Calculated properties

When hexagonal vanadium gallium carbide (V<sub>2</sub>GaC) (space group P6<sub>3</sub>/mmc) ((10-10) in-plane biaxial strain of +1.2%) is calculated with r2SCAN meta-GGA, the c is 12.94 Å, the crystal density is 6.361 g cm⁻³, the average nearest-neighbor distance is 2.184 Å, the shortest bond length from V to its first coordination sphere is 2.007 Å, the first-shell V bond distance (max.) is 2.022 Å and the (10-10) out-of-plane strain is -0.669 %. In the lab, unstrained V2GaC (MAX phase, P63/mmc) shows a = 2.93, c = 12.84 Å. In the lab, unstrained V2GaC (P63/mmc) shows a density of 6.39 g/cm³ (theoretical density from lattice parameters).
We ran HSE06 hybrid DFT on trigonal Ba<sub>3</sub>SrGe<sub>2</sub>O<sub>6</sub> (space group P-3m1) ((10-10) in-plane biaxial strain of +1%) and found that its c is 7.078 Å, its crystal density is 5.454 g cm⁻³, its average nearest-neighbor distance is 2.137 Å, its shortest bond length from O to its first coordination sphere is 1.838 Å, its first-shell O bond distance (max.) is 1.841 Å and its (10-10) out-of-plane strain is -0.988 %.
When hexagonal Sr<sub>2</sub>Ag<sub>2</sub>PSb (space group P-6m2) ((10-10) in-plane biaxial strain of +4.5%) is calculated with DFT (PBEsol), the c is 8.731 Å, the crystal density is 5.642 g cm⁻³, the average nearest-neighbor distance is 2.820 Å, the shortest bond length from Sr to its first coordination sphere is 3.239 Å, the first-shell Sr bond distance (max.) is 3.577 Å and the (10-10) out-of-plane strain is -2.667 %.
We ran r2SCAN meta-GGA on rhombohedral calcium ruthenium lead oxide (CaRuPb<sub>2</sub>O<sub>6</sub>) (space group R-3) (uniaxially strained by +3% along [1-100]) and found that its c is 13.48 Å, its crystal density is 7.772 g cm⁻³, its average nearest-neighbor distance is 2.069 Å, its shortest bond length from O to its first coordination sphere is 1.918 Å, its first-shell O bond distance (max.) is 1.943 Å and its average Poisson strain is -0.954 %.